DFT results

crystal  symmetry  system  functional  remark  result
TiAlN2  I41/amd  interstitial H, under 1 bar of H2, if no compound forms  r2SCAN+rVV10 on rescaled r2SCAN geometries  not checked against measurements  log10 of the equilibrium concentration of dissolved H in atoms per host atom at 100 °C -38.9; log10 of the equilibrium concentration of dissolved H in atoms per host atom at 400 °C -23.1; log10 of the equilibrium concentration of dissolved H in atoms per host atom at 800 °C -15.8
Ni  No. 225  H at an interstitial site (H_i), ferromagnetic, under 1 bar of H2, if no compound forms  r2SCAN on rescaled RPBE geometries  this functional tends to overestimate metals' moments  log10 of the equilibrium concentration of dissolved H in atoms per host atom at 100 °C -5.9; log10 of the equilibrium concentration of dissolved H in atoms per host atom at 400 °C -4.7; log10 of the equilibrium concentration of dissolved H in atoms per host atom at 800 °C -4.1
Ru  No. 194  H at an interstitial site (H_i), under 1 bar of H2, if no compound forms  r²SCAN  -  log10 of the equilibrium concentration of dissolved H in atoms per host atom at 100 °C -7.4; log10 of the equilibrium concentration of dissolved H in atoms per host atom at 400 °C -5.7; log10 of the equilibrium concentration of dissolved H in atoms per host atom at 800 °C -4.8
RuO2  P42/mnm  interstitial H, under 1 bar of H2, if no compound forms  r2SCAN+rVV10 on rescaled r2SCAN geometries  not checked against measurements; run without spin, though r2SCAN would give the crystal moments; beyond the dilute limit, so only a formal value  log10 of the equilibrium concentration of dissolved H in atoms per host atom at 100 °C -1.6
Ta  No. 229  H at an interstitial site (H_i), under 1 bar of H2, if no compound forms  RPBE on rescaled r2SCAN geometries  beyond the dilute limit, so only a formal value  log10 of the equilibrium concentration of dissolved H in atoms per host atom at 100 °C 0.1; log10 of the equilibrium concentration of dissolved H in atoms per host atom at 400 °C -1.2; log10 of the equilibrium concentration of dissolved H in atoms per host atom at 800 °C -1.9
CuAl2  I4/mcm  interstitial H, under 1 bar of H2, if no compound forms  RPBE on rescaled r2SCAN geometries  not checked against measurements  log10 of the equilibrium concentration of dissolved H in atoms per host atom at 100 °C -9.6; log10 of the equilibrium concentration of dissolved H in atoms per host atom at 400 °C -6.7; log10 of the equilibrium concentration of dissolved H in atoms per host atom at 800 °C -5.3
W  No. 223  vacancy-trapped hydrogen, the lowest of the inequivalent W sites, vacancies in equilibrium, under 1 bar of H2, if no compound forms  r²SCAN  not checked against measurements  log10 of the equilibrium concentration of dissolved H in atoms per host atom at 100 °C -48.2; log10 of the equilibrium concentration of dissolved H in atoms per host atom at 400 °C -27.9; log10 of the equilibrium concentration of dissolved H in atoms per host atom at 800 °C -18.5
TiSi (titanium silicide)  No. 62  H at an interstitial site (H_i), under 1 bar of H2, if no compound forms  r2SCAN+rVV10 on rescaled r2SCAN geometries  not checked against measurements  log10 of the equilibrium concentration of dissolved H in atoms per host atom at 100 °C -6.0; log10 of the equilibrium concentration of dissolved H in atoms per host atom at 400 °C -5.0; log10 of the equilibrium concentration of dissolved H in atoms per host atom at 800 °C -4.5